Simulation summary

a-SiO2 (4.1 OH/nm²), C atom (in C5H13O2Si; bonded to 3 H and C) of the adsorbed product of the step O-H* + Si(nPr)(OMe)3 → O-Si(nPr)(OMe)2* + MeOH, coverage 0.69 per nm² by HSE06 ΔSCF on r2SCAN+rVV10 geometries (remark: not checked against measurements; one small patch, and a learned potential made the glass; the surface is metastable, as it has a lower form; the product may have lower forms) -> core-level C 1s binding-energy shift (relative to C bonded to 3 H and C in gaseous Si(nPr)(OMe)3) 0.28 eV
Ru(0001), with a full layer of H in fcc hollows, C atom (in C9H24NO3Si, which has no bond to the surface; bonded to 2 H, N and C) of reacted (3-aminopropyl)triethoxysilane (turned into C9H24NO3Si (with H from the slab, with no bond to the surface)), coverage 0.63 per nm² by RPBE ΔSCF on r2SCAN+rVV10 geometries (remark: not checked against measurements; other products may be lower; the hole is probably overscreened in this small cell) -> core-level C 1s binding-energy shift (relative to C bonded to 2 H, N and C in gaseous APTES, after adding the adsorbate-free surface's work function) 1.35 eV